Calculated properties

H/Si(110) surface, H-covered everywhere but the reaction site, reaction Ge2H5* → GeH* + GeH4(g) (elimination from an adsorbed fragment; the group's GeH3 leaves with one of its own H atoms) at two bonded surface atoms (Si-Ge2H5 and Si-H), surface supercell of 1.25 nm² by transition-state theory on ωB97M-V//r2SCAN+rVV10 (remark: not checked against measurements; the products lie above the transition state) → log10(k/s⁻¹) at 400 °C 1.1, log10(k/s⁻¹) at 600 °C 3.9, log10(k/s⁻¹) at 800 °C 5.7, log10(k/s⁻¹) at 1000 °C 6.9